Calculated properties

Crystal & System & Functional & Remark & Result \\
\hline
Si-substituted ZnO (P63mc, Zn-site dopant fraction 6.25%, dopant concentration 2.6×10²¹ cm⁻³) & without spin-orbit coupling, periodic arrangement of neutral dopant atoms, undoped bulk r2SCAN cell dimensions & r²SCAN & the same calculation in HSE06 missed its lab check & optical bandgap increase with E$_F$ raised rigidly in the undoped host bands to give the same electron count 2.746 eV; optical effective mass of the undoped host in the rigid-band approximation at the same electron concentration 0.706 m_e; unscreened plasma energy of the undoped host in the rigid-band approximation at the same electron concentration 3.22 eV \\
Ge:Bi (Fd-3m, [Bi] = 3.4×10²⁰ cm⁻³, 0.781% of Ge sites) & periodically repeated neutral dopants, lattice constants fixed at the undoped r2SCAN values, no SOC, L-point conduction band edge & r²SCAN & the same calculation in HSE06 missed its lab check & optical bandgap increase with E$_F$ raised rigidly in the undoped host bands to give the same electron count 0.373 eV; optical effective mass of the undoped host in the rigid-band approximation at the same electron concentration 0.146 m_e; unscreened plasma energy of the undoped host in the rigid-band approximation at the same electron concentration 1.80 eV \\
Ga-site-doped GaAs (F-43m) with 8.1×10²⁰ Mg atoms per cm³ (3.7% of that sublattice) & without spin-orbit coupling, periodic arrangement of neutral dopant atoms, undoped bulk r2SCAN cell dimensions & TASK on r2SCAN geometries & the same calculation in HSE06 missed its lab check & increase in the optical gap ΔE$_g$,opt 0.441 eV; hole conductivity effective mass 0.433 m_e; unscreened Drude plasma energy 1.61 eV \\
Ge (Fd-3m) with In on 3.12% of the Ge sites (1.4×10²¹ cm⁻³) & periodic array of neutral dopants, at the undoped r2SCAN lattice, no spin-orbit coupling, conduction band edge taken at L & r²SCAN & the same calculation in HSE06 missed its lab check & increase in the absorption threshold energy on adding the same number of holes to the undoped host in jellium 0.935 eV; Drude effective mass of the pure host with as many valence-band holes on a homogeneous negative background 0.318 m_e; unscreened plasma energy E$_p$ of the host crystal with the same hole density compensated by jellium instead of dopant ions 2.43 eV \\
Hf-substituted ZnO (P63mc, Zn-site dopant fraction 6.25%, dopant concentration 2.6×10²¹ cm⁻³) & without spin-orbit coupling, periodic arrangement of neutral dopant atoms, undoped bulk r2SCAN cell dimensions & TASK on r2SCAN geometries & the same calculation in HSE06 missed its lab check & optical bandgap increase with E$_F$ raised rigidly in the undoped host bands to give the same electron count 2.733 eV; optical effective mass of the undoped host in the rigid-band approximation at the same electron concentration 0.668 m_e; unscreened plasma energy of the undoped host in the rigid-band approximation at the same electron concentration 3.31 eV \\
ZnO (P63mc) with Al on 2.08% of the Zn sites (8.8×10²⁰ cm⁻³) & periodic array of neutral dopants, at the undoped r2SCAN lattice, no spin-orbit coupling & HSE06 on r2SCAN geometries & this method missed its lab check & optical bandgap increase with E$_F$ raised rigidly in the undoped host bands to give the same electron count 1.134 eV; optical effective mass of the undoped host in the rigid-band approximation at the same electron concentration 0.419 m_e; unscreened plasma energy of the undoped host in the rigid-band approximation at the same electron concentration 1.70 eV \\
InAs (F-43m) with C on 3.12% of the As sites (5.6×10²⁰ cm⁻³) & periodic array of neutral dopants, at the undoped r2SCAN+rVV10 lattice, no spin-orbit coupling & r²SCAN & the same calculation in HSE06 missed its lab check & Burstein–Moss shift of the undoped host at the same hole concentration in the rigid-band approximation 0.396 eV; m$_{opt}$ (pristine host, rigid-band model, equal hole density) 0.473 m_e; unscreened plasma frequency ħω_p (rigid-band model of the undoped host, same hole density) 1.27 eV \\
Ge:Ga (Fd-3m, [Ga] = 6.8×10²⁰ cm⁻³, 1.56% of Ge sites) & periodically repeated neutral dopants, lattice constants fixed at the undoped r2SCAN values, no SOC, L-point conduction band edge & LAK on r2SCAN geometries & the same calculation in HSE06 missed its lab check & Burstein–Moss shift of the undoped host at the same hole concentration in the rigid-band approximation 0.589 eV; m$_{opt}$ (pristine host, rigid-band model, equal hole density) 0.296 m_e; unscreened plasma frequency ħω_p (rigid-band model of the undoped host, same hole density) 1.78 eV \\
Fd-3m Ge with [Al_Ge] = 1.4×10²¹ cm⁻³ (3.12% of lattice sites) & periodically repeated neutral dopants, lattice constants fixed at the undoped r2SCAN values, no SOC, L-point conduction band edge & TASK on r2SCAN geometries & the same calculation in HSE06 missed its lab check & increase in the absorption threshold energy on adding the same number of holes to the undoped host in jellium 0.988 eV; Drude effective mass of the pure host with as many valence-band holes on a homogeneous negative background 0.299 m_e; unscreened plasma energy E$_p$ of the host crystal with the same hole density compensated by jellium instead of dopant ions 2.51 eV \\
In-substituted ZnO (P63mc, Zn-site dopant fraction 2.78%, dopant concentration 1.2×10²¹ cm⁻³) & without spin-orbit coupling, periodic arrangement of neutral dopant atoms, undoped bulk r2SCAN cell dimensions & TASK on r2SCAN geometries & the same calculation in HSE06 missed its lab check & optical bandgap increase with E$_F$ raised rigidly in the undoped host bands to give the same electron count 1.281 eV; optical effective mass of the undoped host in the rigid-band approximation at the same electron concentration 0.460 m_e; unscreened plasma energy of the undoped host in the rigid-band approximation at the same electron concentration 1.88 eV \\
Si-doped InGaZnO$_4$ (R3m, 6.25% of Ga sites, 7.7×10²⁰ cm⁻³) & periodically doped crystal, Ga and Zn segregated by layer, neutral dopants, cell held at the pristine r2SCAN size and shape, no spin-orbit interaction & LAK on r2SCAN geometries & the same calculation in HSE06 missed its lab check & optical bandgap increase with E$_F$ raised rigidly in the undoped host bands to give the same electron count 0.979 eV; optical effective mass of the undoped host in the rigid-band approximation at the same electron concentration 0.394 m_e; unscreened plasma energy of the undoped host in the rigid-band approximation at the same electron concentration 1.64 eV \\
Si-doped InAs (F-43m, 6.25% of As sites substituted, 1.1×10²¹ cm⁻³) & without spin-orbit coupling, r2SCAN+rVV10 cell size and shape kept as before doping, periodically spaced neutral dopants & HSE06 on r2SCAN geometries & this method missed its lab check & increase in the optical gap ΔE$_g$,opt 0.579 eV; hole conductivity effective mass 0.459 m_e; unscreened Drude plasma energy 1.83 eV \\
Ge (Fd-3m) with Ga on 1.85% of the Ge sites (8.1×10²⁰ cm⁻³) & periodic array of neutral dopants, at the undoped r2SCAN lattice, no spin-orbit coupling, conduction band edge taken at L & r²SCAN & the same calculation in HSE06 missed its lab check & Burstein–Moss shift of the undoped host at the same hole concentration in the rigid-band approximation 0.677 eV; m$_{opt}$ (pristine host, rigid-band model, equal hole density) 0.293 m_e; unscreened plasma frequency ħω_p (rigid-band model of the undoped host, same hole density) 1.95 eV \\
InAs (F-43m) with Te on 6.25% of the As sites (1.1×10²¹ cm⁻³) & periodic array of neutral dopants, at the undoped r2SCAN+rVV10 lattice, no spin-orbit coupling & r²SCAN & the same calculation in HSE06 missed its lab check & optical bandgap increase with E$_F$ raised rigidly in the undoped host bands to give the same electron count 1.569 eV; optical effective mass of the undoped host in the rigid-band approximation at the same electron concentration 0.256 m_e; unscreened plasma energy of the undoped host in the rigid-band approximation at the same electron concentration 2.45 eV \\
R3m InGaZnO$_4$ with 25% of the Ga atoms replaced by Ti (3.1×10²¹ cm⁻³) & periodically doped crystal, Ga and Zn segregated by layer, neutral dopants, cell held at the pristine r2SCAN size and shape, no spin-orbit interaction & r²SCAN & the same calculation in HSE06 missed its lab check; dopant states pin the Fermi level, so the carrier count is an estimate & optical bandgap increase with E$_F$ raised rigidly in the undoped host bands to give the same electron count 1.470 eV; optical effective mass of the undoped host in the rigid-band approximation at the same electron concentration 0.510 m_e; unscreened plasma energy of the undoped host in the rigid-band approximation at the same electron concentration 2.08 eV \\
Ge:Al (Fd-3m, [Al] = 8.1×10²⁰ cm⁻³, 1.85% of Ge sites) & periodically repeated neutral dopants, lattice constants fixed at the undoped r2SCAN values, no SOC, L-point conduction band edge & LAK on r2SCAN geometries & the same calculation in HSE06 missed its lab check & increase in the optical gap ΔE$_g$,opt 0.628 eV; hole conductivity effective mass 0.307 m_e; unscreened Drude plasma energy 1.91 eV \\
SnO2 (P42/mnm) with As on 6.25% of the Sn sites (1.7×10²¹ cm⁻³) & periodic array of neutral dopants, at the undoped r2SCAN lattice, no spin-orbit coupling & HSE06 on r2SCAN geometries & this method missed its lab check & optical bandgap increase with E$_F$ raised rigidly in the undoped host bands to give the same electron count 1.856 eV; optical effective mass of the undoped host in the rigid-band approximation at the same electron concentration 0.430 m_e; unscreened plasma energy of the undoped host in the rigid-band approximation at the same electron concentration 2.35 eV \\
Zn-doped InAs (F-43m, 6.25% of In sites substituted, 1.1×10²¹ cm⁻³) & without spin-orbit coupling, r2SCAN+rVV10 cell size and shape kept as before doping, periodically spaced neutral dopants & r²SCAN & the same calculation in HSE06 missed its lab check & increase in the optical gap ΔE$_g$,opt 0.556 eV; hole conductivity effective mass 0.502 m_e; unscreened Drude plasma energy 1.75 eV \\
F-doped InGaZnO$_4$ (R3m, 1.56% of O sites, 7.7×10²⁰ cm⁻³) & crystal with Ga and Zn in separate layers, periodic array of neutral dopants, site beside 1 Ga and 3 Zn, at the undoped r2SCAN lattice, site symmetry 3m, no spin-orbit coupling & LAK on r2SCAN geometries & the same calculation in HSE06 missed its lab check; another form is close in energy, and other methods may prefer it & optical bandgap increase with E$_F$ raised rigidly in the undoped host bands to give the same electron count 0.979 eV; optical effective mass of the undoped host in the rigid-band approximation at the same electron concentration 0.394 m_e; unscreened plasma energy of the undoped host in the rigid-band approximation at the same electron concentration 1.64 eV \\
Ge (Fd-3m) with Te on 1.85% of the Ge sites (8.1×10²⁰ cm⁻³) & periodic array of neutral dopants, at the undoped r2SCAN lattice, no spin-orbit coupling, conduction band edge taken at L & TASK on r2SCAN geometries & the same calculation in HSE06 missed its lab check; the sampled k-points may miss some valleys & blue shift of the absorption edge of the undoped host at the same electron concentration in jellium 0.697 eV; electron optical effective mass (undoped host, same electron concentration, jellium background) 0.202 m_e; Drude plasma frequency of the pristine host with the same electron concentration and a uniform compensating background 3.33 eV \\
As-site-doped InAs (F-43m) with 6.6×10²⁰ S atoms per cm³ (3.7% of that sublattice) & without spin-orbit coupling, r2SCAN+rVV10 cell size and shape kept as before doping, periodically spaced neutral dopants & HSE06 on r2SCAN geometries & this method missed its lab check & optical bandgap increase with E$_F$ raised rigidly in the undoped host bands to give the same electron count 1.514 eV; optical effective mass of the undoped host in the rigid-band approximation at the same electron concentration 0.233 m_e; unscreened plasma energy of the undoped host in the rigid-band approximation at the same electron concentration 1.97 eV \\
GaN (space group P6_3mc) doped with 9.2×10²⁰ cm⁻³ of Sn replacing 2.08% of the Ga atoms & without spin-orbit coupling, periodic arrangement of neutral dopant atoms, undoped bulk r2SCAN cell dimensions & LAK on r2SCAN geometries & the same calculation in HSE06 missed its lab check & optical bandgap increase with E$_F$ raised rigidly in the undoped host bands to give the same electron count 1.290 eV; optical effective mass of the undoped host in the rigid-band approximation at the same electron concentration 0.420 m_e; unscreened plasma energy of the undoped host in the rigid-band approximation at the same electron concentration 1.73 eV \\
P-site-doped InP (F-43m) with 6.1×10²⁰ C atoms per cm³ (3.12% of that sublattice) & without spin-orbit coupling, r2SCAN+rVV10 cell size and shape kept as before doping, periodically spaced neutral dopants & HSE06 on r2SCAN geometries & this method missed its lab check & Burstein–Moss shift of the undoped host at the same hole concentration in the rigid-band approximation 0.337 eV; m$_{opt}$ (pristine host, rigid-band model, equal hole density) 0.496 m_e; unscreened plasma frequency ħω_p (rigid-band model of the undoped host, same hole density) 1.31 eV \\
As-site-doped InAs (F-43m) with 6.6×10²⁰ C atoms per cm³ (3.7% of that sublattice) & without spin-orbit coupling, r2SCAN+rVV10 cell size and shape kept as before doping, periodically spaced neutral dopants & HSE06 on r2SCAN geometries & this method missed its lab check & increase in the optical gap ΔE$_g$,opt 0.273 eV; hole conductivity effective mass 0.465 m_e; unscreened Drude plasma energy 1.40 eV \\